1. wurtzite AlN (P63mc), Ca on Al's site next to a vacancy of N, charge 0, atom: Ca with 4 N at 2.20 to 2.89 Å, part of the defect: r2SCAN ΔSCF (remark: such values missed their lab check, which had only other elements) Ca 2p core-level shift with respect to Ca_Al in the -1 charge state 1.01 eV, initial-state term of ΔEB(Ca 2p) (reference: Ca on the Al site, defect charge -1) 1.25 eV, Ca 2p XPS shift due to final-state effects (referenced to calcium substituting for aluminum in the -1 charge state) -0.24 eV
2. wurtzite GaN (P63mc, #186), Ca_Ga-V_N complex, charge 0, atom: Ca with 3 N at 2.22 to 2.25 Å, part of the defect: HSE06 ΔSCF on r2SCAN geometries (remark: such values missed their lab check, which had only other elements) Ca 2p core-level shift with respect to Ca_Ga in the -1 charge state 1.08 eV
3. cubic Y2O3 (Ia-3), Ca on Y's site next to Zr on Y's site, charge 0, on the Y site with 6 O at 2.28 Å and the Y site with 6 O at 2.25 to 2.33 Å, atom: Ca with 6 O at 2.35 to 2.46 Å, part of the defect: PBEsol ΔSCF on r2SCAN geometries (remark: such values missed their lab check, which had only other elements) Ca 2p core-level shift with respect to Ca_Y in the -1 charge state 0.36 eV
4. monoclinic HfO2 (P21/c), Ca on Hf's site next to interstitial Cu, charge -3, atom: Ca with 7 O at 2.27 to 2.38 Å and 1 Cu at 2.58 Å, part of the defect: PBEsol ΔSCF on r2SCAN geometries (remark: such values missed their lab check, which had only other elements) Ca 2p core-level shift with respect to Ca_Hf in the -2 charge state -0.27 eV
5. rhombohedral perovskite LaAlO3, Ca_La-N_O complex, charge +2, atom: Ca with 1 N at 2.29 Å, 9 O at 2.34 to 2.87 Å and 1 Al at 2.88 Å, part of the defect: r2SCAN ΔSCF (remark: such values missed their lab check, which had only other elements) Ca 2p core-level shift with respect to Ca_La in the -1 charge state -0.57 eV, initial-state term of ΔEB(Ca 2p) (reference: Ca on the La site, defect charge -1) -0.59 eV, Ca 2p XPS shift due to final-state effects (referenced to calcium substituting for lanthanum in the -1 charge state) 0.02 eV
6. fluorite CaF2, O_F-Y_Ca complex, charge 0, atom: Ca with 1 O at 2.30 Å and 7 F at 2.36 to 2.43 Å, 2.3 Å from the defect: r2SCAN ΔSCF (remark: such values missed their lab check, which had only other elements) ΔBE(Ca 2p) vs. defect-free bulk -0.62 eV, Ca 2p initial-state CLS vs. defect-free bulk -0.36 eV, ΔEB(Ca 2p) due to final-state effects (vs. the pristine host) -0.26 eV